Simulation summary

| crystal | symmetry | case | functional | result |
|---|---|---|---|---|
| K2Na(CO3)(HCO3)·2H2O | Pnma | (001) face, top layer H, then 2 O | r²SCAN+rVV10 | height of occupied surface states above the valence-band maximum (VBM) 1.21 eV; direction-averaged surface stress (tensile positive) 0.0 N/m |
| Ca6MnN5 | P63/mcm | (10-12) face, top layer Ca, then N | r2SCAN meta-GGA | height of occupied surface states above the valence-band maximum (VBM) 0.26 eV; surface LUMO depth below the bulk conduction band minimum 0.42 eV; direction-averaged surface stress (tensile positive) 0.8 N/m |
| RhSi3P3 | P21 | (101) face, top layer Si, then 2 P | r2SCAN meta-GGA | height of occupied surface states above the valence-band maximum (VBM) 0.38 eV; surface LUMO depth below the bulk conduction band minimum 0.57 eV; direction-averaged surface stress (tensile positive) 1.3 N/m |
| scheelite-type SrMoO4 | - | (101) face, top layer O, then O, Mo and O | r2SCAN meta-GGA | height of occupied surface states above the valence-band maximum (VBM) 0.68 eV; direction-averaged surface stress (tensile positive) 0.6 N/m |
| C12H16CaK2N12O16 | C2/m | (110) face, top layer 2 H, then 2 O | r²SCAN+rVV10 | height of occupied surface states above the valence-band maximum (VBM) 0.28 eV; direction-averaged surface stress (tensile positive) 0.2 N/m |
| Ba2CdB6O12 | R-3 | (01-15) face, top layer O, then O and O | r2SCAN meta-GGA | height of occupied surface states above the valence-band maximum (VBM) 0.78 eV; direction-averaged surface stress (tensile positive) 0.4 N/m |
| BaMgF4 | Cmc21 | (110) face, top layer F, then Ba | r2SCAN meta-GGA | height of occupied surface states above the valence-band maximum (VBM) 0.53 eV; direction-averaged surface stress (tensile positive) 0.4 N/m |
| TlBF4 | Pnma | (100) surface, ending in F (out of BF3) over BF2 (out of BF3), TlF, TlF, BF3, BF3 and TlF | r2SCAN meta-GGA | height of occupied surface states above the valence-band maximum (VBM) 0.33 eV; surface LUMO depth below the bulk conduction band minimum 0.16 eV; direction-averaged surface stress (tensile positive) 0.0 N/m |
| GaVO4 | Cmcm | (112) surface, ending in 2 O over O | r2SCAN meta-GGA | height of occupied surface states above the valence-band maximum (VBM) 0.26 eV; surface LUMO depth below the bulk conduction band minimum 0.13 eV; direction-averaged surface stress (tensile positive) 0.6 N/m |
| BaGaSbO5 | C2/c | (110) face, top layer O, then Ba | r2SCAN meta-GGA | height of occupied surface states above the valence-band maximum (VBM) 1.03 eV; direction-averaged surface stress (tensile positive) 0.2 N/m |
| pyrite-type MgF2 | - | (100) face, top layer F, then Mg | r2SCAN meta-GGA | height of occupied surface states above the valence-band maximum (VBM) 1.20 eV; surface LUMO depth below the bulk conduction band minimum 0.16 eV; direction-averaged surface stress (tensile positive) 0.3 N/m |
| CsFeBP3O11 | Pnma | (001) surface, ending in 2 O over O | r²SCAN+U | height of occupied surface states above the valence-band maximum (VBM) 0.77 eV; surface LUMO depth below the bulk conduction band minimum 0.13 eV; direction-averaged surface stress (tensile positive) 2.1 N/m |
| ZrVO4 | P2/c | (001) face, top layer O, then O and ZrV | r²SCAN+U | height of occupied surface states above the valence-band maximum (VBM) 0.24 eV; direction-averaged surface stress (tensile positive) 3.9 N/m |
| SrSiO3 | P212121 | (010) surface, ending in O over O | r2SCAN meta-GGA | height of occupied surface states above the valence-band maximum (VBM) 1.68 eV; surface LUMO depth below the bulk conduction band minimum 0.64 eV; direction-averaged surface stress (tensile positive) -0.5 N/m |
| Y2Ti2O7 | C2/m | (111) face, top layer O, then O and Y | r2SCAN meta-GGA | height of occupied surface states above the valence-band maximum (VBM) 0.14 eV; direction-averaged surface stress (tensile positive) 0.0 N/m |
| Cs3Cr2Cl9 | P63/mmc | (10-11) face, top layer Cl, then Cs | r²SCAN+U+rVV10 | height of occupied surface states above the valence-band maximum (VBM) 0.41 eV; surface LUMO depth below the bulk conduction band minimum 0.25 eV; direction-averaged surface stress (tensile positive) 0.0 N/m |
| LaF3 | P63cm | (11-20) face, top layer half a layer of F, then F | r2SCAN meta-GGA | height of occupied surface states above the valence-band maximum (VBM) 0.22 eV; surface LUMO depth below the bulk conduction band minimum 0.23 eV; direction-averaged surface stress (tensile positive) 1.6 N/m |
| RbH2PO3 | P21/c | (100) face, top layer H, then P, O, RbO and O | r2SCAN meta-GGA | height of occupied surface states above the valence-band maximum (VBM) 0.50 eV; direction-averaged surface stress (tensile positive) 0.0 N/m |
| Ba3Y2O6 | I4/mmm | (103) face, top layer Ba, then 2 O | r2SCAN meta-GGA | height of occupied surface states above the valence-band maximum (VBM) 0.23 eV; surface LUMO depth below the bulk conduction band minimum 0.77 eV; direction-averaged surface stress (tensile positive) 0.1 N/m |
| Sr2GaSbO6 | Fm-3m | (110) surface, ending in half a plane of O over Sr2GaSbO2 | r2SCAN meta-GGA | height of occupied surface states above the valence-band maximum (VBM) 0.61 eV; direction-averaged surface stress (tensile positive) 0.7 N/m |
| Ni2V2O7 | C2/m | (010) face, top layer Ni, then 2 O | r²SCAN+U | height of occupied surface states above the valence-band maximum (VBM) 0.17 eV; direction-averaged surface stress (tensile positive) -0.4 N/m |
| GaCr(BO3)2 | R-3 | (01-12) surface, ending in half a plane of O over half a plane of B2O2, half a plane of O and GaCr | r²SCAN+U | height of occupied surface states above the valence-band maximum (VBM) 0.82 eV; surface LUMO depth below the bulk conduction band minimum 0.10 eV; direction-averaged surface stress (tensile positive) 2.0 N/m |
| calcite-type AlBO3 | R-3c | (01-12) surface, ending in half a plane of BO over O | r2SCAN meta-GGA | height of occupied surface states above the valence-band maximum (VBM) 0.78 eV; surface LUMO depth below the bulk conduction band minimum 0.33 eV; direction-averaged surface stress (tensile positive) 2.2 N/m |
| LaMg2NbN4 | Pmn21 | (010) face, top layer Mg2N2, then N | r2SCAN meta-GGA | height of occupied surface states above the valence-band maximum (VBM) 0.41 eV; surface LUMO depth below the bulk conduction band minimum 0.17 eV; direction-averaged surface stress (tensile positive) -0.5 N/m |